Computed values

Compound & Symmetry & Case & Functional & Remark & Result \\
\hline
wurtzite BeO & P63mc & Rh on Be's site & DD-RSH-CAM & less sure for a partly filled d or f shell; the host's gap may be too wide & ε(2+/1+) − E$_v$ 2.40 eV; E$_c$ − ε(2+/1+) 9.26 eV; ε(1+/0) − E$_v$ 4.08 eV; E$_c$ − ε(1+/0) 7.58 eV; ε(0/1-) − E$_v$ 6.80 eV; E$_c$ − ε(0/1-) 4.86 eV \\
cubic Al1 Ga3 P4 & P$\bar{4}$3m & palladium in an interstitial position (Pd$_{\mathrm{i}}$), an ordered alloy & r2SCAN with HSE06 band edges & not converged with the cell's size; a lower state may be missing; less sure for a partly filled d or f shell; a charge may not be stable & ε(1+/0) − E$_v$ 0.04 eV; E$_c$ − ε(1+/0) 2.24 eV \\
HfZrO4 & Cmmm & Cr on Zr's site & G0W0 from r2SCAN + r2SCAN relaxation energies & less sure for a partly filled d or f shell; the host's gap may be too narrow; not converged with the cell's size; not checked against measurements & ε(2+/1+) − E$_v$ 0.86 eV \\
InAl3P4 & P-43m & Nb on Al's site, an ordered alloy & r2SCAN with HSE06 band edges & less sure for a partly filled d or f shell; a charge may not be stable; the host's gap may be too narrow & ε(0/1-) − E$_v$ 2.38 eV; E$_c$ − ε(0/1-) 0.02 eV \\